{"formula": "HfPdSe4", "sg": "P2/m, no. 10", "case": "(100) in-plane biaxial strain of -3%", "xc": "rev-vdW-DF2", "volume [Å³ per atom]": 22.2}
{"formula": "Na4MnN2S", "sg": "P4/mmm, no. 123", "case": "external pressure of 1.5 GPa", "xc": "r²SCAN", "volume [Å³ per atom]": 14.7}
{"formula": "AlB3N4", "sg": "Pmm2, no. 25", "xc": "PET-OMAD-S+D3(BJ) (machine-learned potential)", "volume [Å³ per atom]": 10.3}
{"formula": "Cu2InAlO4", "sg": "P2/m", "case": "-1.6% biaxial strain in the (001) plane", "xc": "PBE", "volume [Å³ per atom]": 11.9}
{"formula": "In3GaN4", "sg": "P3m1", "case": "+1% biaxial strain in the (0001) plane", "xc": "PBEsol", "volume [Å³ per atom]": 14.7}
{"formula": "MoSSe", "sg": "P-6m2", "case": "P-6m2 order with 35% unlike pairs", "xc": "PBE+D3(BJ)", "volume [Å³ per atom]": 18.4}
{"formula": "W2SeTe3", "sg": "P-3m1, no. 164", "xc": "SevenNet-0+D3(BJ) (machine-learned potential)", "volume [Å³ per atom]": 23.4}
{"formula": "SnSSe", "sg": "P21/m", "xc": "rVV10", "volume [Å³ per atom]": 25.4}